- MoSeTe in P6̄m2, (0001) in-plane biaxial strain of +0.5%: PBE+D3(BJ) effective mass of electrons 0.71 m_e
- Sc6NiTe2 in P-62m, -2.4% uniaxial strain along [11-20]: LAK density of states within about 0.2 eV of the Fermi energy 0.917 states/eV per atom
- LaCrGe₂ in Cmcm, [100], [001] shear strain component = +1.12%: DFT (PBEsol) density of states within about 0.2 eV of the Fermi energy 0.633 states/eV per atom, spin polarisation near the Fermi level -13.77 %, maximum local spin moment 2.723 μB, ΔE vs. the undeformed cell 0.151 meV atom⁻¹, shear stress component 0.210 GPa
- KLiNb2O6 in R3: PBE0@PBE calculated direct band gap 5.203 eV